{"formula": "Fe2MnCoB4", "sg": "Pm", "case": "1 + 1 superlattice", "xc": "DFT (PBE)", "mean Co–neighbor distance (7 nearest neighbors) [Å]": 2.130, "mean Mn–neighbor distance (7 nearest neighbors) [Å]": 2.148}
{"formula": "iron cobalt nickel boride Fe₂CoNiB₄", "sg": "No. 6", "case": "1/1 superlattice", "xc": "DFT (PBE)", "mean Co–neighbor distance (7 nearest neighbors) [Å]": 2.128, "mean Ni–neighbor distance (7 nearest neighbors) [Å]": 2.145}